Simulation summary

According to PBEsol, Bi<sub>2</sub>CF<sub>2</sub> (P-3m1) has a lowest optical phonon frequency at Γ (imaginary shown as negative) of -62.11 cm^-1.